Computed values

crystal, symmetry, method, total magnetic moment per atom [μB/atom]
Rb4Mn3Cl10, #139, r2SCAN+U+rVV10, 0.00
Yb7Ni4InGe12, #83, DFT-r2SCAN, 0.01
Mg2FeO4, Cmmm, r2SCAN+U, 0.00
NpSeF, P-6m2, DFT-r2SCAN, 0.00
K2Eu(CO3)2, #166, DFT-r2SCAN, 0.64
CuAmOSe, P4/nmm, DFT-r2SCAN, 1.50
WMn2Ni9, P4/mmm, DFT-r2SCAN, 0.00
Cr4SbSe8, #166, DFT-r2SCAN, 0.85
PtV2Te6, C2/m, r2SCAN+rVV10, 0.00
Li2CaNpSe4, #10, DFT-r2SCAN, 0.00
ThPu2Se3, C2/m, r2SCAN+rVV10, 0.00
Zr2CuZn3, #25, DFT-r2SCAN, 0.06